First-principles data

Compound, Symmetry, measured, Functional, r2SCAN band gap with spin-orbit coupling [eV]
RbYZnS3, Cmcm, -, r2SCAN + SOC, 3.04
Sr4SnTe5, I4, -, r2SCAN + SOC, 1.88
C10H14Cu2I2N4Se2, P2_1/c, -, r2SCAN + SOC, 2.51
rock-salt CaO, Fm-3m, "band gap = 7.0 eV (NaCl type, approximate value)", r2SCAN + SOC, 4.19
Ba4Ta2O9, C2/c, -, r2SCAN + SOC, 3.95
KBaYB6O12, R3, -, r2SCAN + SOC, 5.91
CsLi3Sr4Cl12, Im-3, -, r2SCAN + SOC, 5.94
indium selenide bromide, C2/m, -, r2SCAN + SOC, 1.78
LaMg3P3, R-3, -, r2SCAN + SOC, 1.56
ordered Mg0.5Zn0.5S, P3m1, -, r2SCAN + SOC, 3.03
(H3O)UO2(HSeO3)(SeO4), P2_1/c, -, r2SCAN + SOC, 2.42
K2CaMgP2, Ibam, -, r2SCAN + SOC, 2.14
LiGaI3, P21/m, -, r2SCAN + SOC, 2.59
Pt2SnSe6, C2/m, -, r2SCAN + SOC, 0.67
Ti2Pd2InBi, I-42d, -, r2SCAN + SOC, 0.46
YSF, Pnma, -, r2SCAN + SOC, 3.52